Crystal  Case  Functional  Core-level Mo 3d5/2 binding energy (from the Fermi level, calibrated to one measured line) [eV]  Core-level Mo 3d5/2 binding-energy shift (relative to the substrate's own line) [eV]
bare Mo(110) surface  surface Mo atom (bonded to 10 Mo, and to O and N of the adsorbate; level with the adsorbate-free surface's top heavy atom) beside intact adsorbed NO, coverage 0.89 per nm²  RPBE ΔSCF on r2SCAN+rVV10 geometries  228.02  0.12